Computed values

## O_i in a-In-Zn-O (In:Zn = 1:2)
r2SCAN meta-GGA results
remark: a learned potential made the glass; not checked against measurements, and a related check on crystals missed
standard deviation over sites of the (0/-2) transition level above the valence band maximum: 0.17 eV